Formula; System; Theory; Remark; Electron affinity χ [eV]
SbTeCl; atomically thin sheet; PBEsol; doubtful; 3.92
BiOBr (bismuth(III) oxybromide); atomically thin sheet; HSE06@PBE; -; 4.58
GeSb2Te4 (GST-124); atomically thin sheet; PBEsol; doubtful; 4.69
GeSSe; atomically thin sheet, using the SnSSe cell parameters; LDA+SOC; doubtful; 6.50